## trigonal La2O6W (space group P31c, no. 159), (10-10) surface
r2SCAN results
ionization potential: 5.6 eV

## CsPbBi (space group C2221), (110) surface
r2SCAN results
surface energy γ: 0.2 J/m²

## monoclinic CdCuGaS3 (space group Cm, no. 8)
HSE06 results
calculated min. direct gap: 1.41 eV
mass density: 4.51 g/cc
energy relative to competing phases: 29 meV atom⁻¹

## trigonal BCuNb2Se2 (space group P3m1, no. 156), spin-orbit: if heavy
anisotropic Eliashberg theory in r2SCAN results
superconducting transition temperature from anisotropic Eliashberg theory in r2SCAN, including any correction for spin-orbit coupling: 0.0 K

## orthorhombic PbTe3Th (space group Fddd, no. 70)
r2SCAN results
atomic volume: 41 A^3/atom

## beta-PtI2 (space group P21/c)
r2SCAN results
ΔH_f: -0.2 eV per atom
observed: PtI2 (phase not stated): formation enthalpy -17 kJ/mol, or -0.0587 eV/atom (298.15 K)

## triclinic Ge8RuY4 (space group P-1, no. 2)
r2SCAN results
root-mean-square band velocity at E_F: 2.92 10⁵ m/s
intermediate plasma frequency ω_p normalized to the smallest ω_p: 1.1

## cubic GeIn3O6 (space group Ia-3, no. 206), (100) surface
r2SCAN+rVV10 results
remark: perhaps lowered by a distortion
surface energy γ: 0.6 J/m²

## TiRu6Ga5 (space group Cmmm)
r2SCAN results
mass density: 10.20 g/cc
energy relative to competing phases: -4 meV atom⁻¹
cohesive energy E_c: 5.19 eV per atom
DOS at the Fermi level: 0.78 per eV per atom

## monoclinic AlIn18N19O5Zn5 (space group Pm, no. 6)
r2SCAN+rVV10 results
total magnetic moment per atom: 0.0 Bohr magnetons per atom

## hexagonal As2HfO7 (space group P63/m, no. 176)
r2SCAN results
electron effective mass m*: 0.64 m_e

## rhombohedral KMoO2 (space group R-3m, no. 166)
r2SCAN+U results
mass density: 5.03 g/cc
energy relative to competing phases: 5 meV atom⁻¹

## ilmenite NiO3Ti
r2SCAN results
bulk modulus: 202 GPa

## tetragonal AsMgNa (space group P4/nmm, no. 129)
HSE06 results
calculated E_gap: 1.8 eV

## trigonal Cu3S2Se (space group P-3m1, no. 164)
G0W0 from r2SCAN results
inelastic lifetime τ of 2 eV electrons in the G0W0 approximation: 8.0 fs
G0W0 electron inelastic mean free path at 2 eV: 1.4 nm
G0W0 electron inelastic mean free path at 5 eV: 1.4 nm
G0W0 hole lifetime at 2 eV: 2.2 fs
inelastic mean free path (IMFP) of 2 eV holes from G₀W₀: 0.2 nm

## rhombohedral ordered ZnGa1.25Al0.75O4 (space group R3m, no. 160)
HSE06, with r2SCAN's spin-orbit correction results
calculated photodiode E_g: 4.12 eV